Within HSE06, Ga on Ge's site next to a vacancy of Ge in diamond-cubic Ge in Fd-3m (at the measured lattice, charge 0, spin 1/2, about Cs symmetry, nucleus: Ge with 4 Ge at 2.45 to 2.46 Å, 6.29 Å from the atom with the most spin, mean of 2 alike) (remark: sensitive to the k-mesh; rough, as it's sensitive to the k-mesh; the isotropic part lacks core polarization) is found to have a ⁷³Ge hyperfine principal value A1 (ordered by increasing magnitude) of -6.41 MHz, a ⁷³Ge A-tensor principal component (second largest in magnitude) of -6.61 MHz and a ⁷³Ge A-tensor eigenvalue of largest magnitude of -9.25 MHz.

Within TASK on r2SCAN geometries, rutile GeO2 (P42/mnm) with F on 1.04% of the O sites (7.5×10²⁰ cm⁻³) (periodic array of neutral dopants, at the undoped r2SCAN lattice, no spin-orbit coupling) (remark: the same calculation in HSE06 missed its lab check) is found to have a height of the Fermi level above the valence band top of 4.159 eV, an upward shift of the absorption onset energy of 0.938 eV, an electron conductivity effective mass of 0.429 m_0 and an unscreened plasma frequency of 1.55 eV.

Br_i diffusion in tantalum nitride (TaN) in P-62m (Br on the N site with that atom kicked out in the ground state, at the highest saddle point for 3D diffusion, where Br has 5 Ta and 4 N neighbors and host N is off-lattice) was studied in r2SCAN, where its Bader charge on Br equals -0.63 e and its Bader atomic volume of bromine equals 15.3 Å^3.

Within HSE06, La substituting for Hf neighboring F substituting for O in ferroelectric orthorhombic HfO2 (charge -1, spin 1/2, on the O site with 3 Hf at a mean 2.10 Å, about C1 symmetry, nucleus: La with 7 O at 2.20 to 2.77 Å and 1 F at 2.47 Å, part of the defect, 3.82 Å from the atom with the most spin) (remark: this charge is never the stable one; the electron may be partly the host's own) is found to have a N↑ − N↓ in the atom's Voronoi cell of 0.003 electrons, a d-orbital spin population in the atom's PAW sphere of 0.002 electrons and a f component of the site's PAW-sphere spin magnetisation of 0.001 electrons.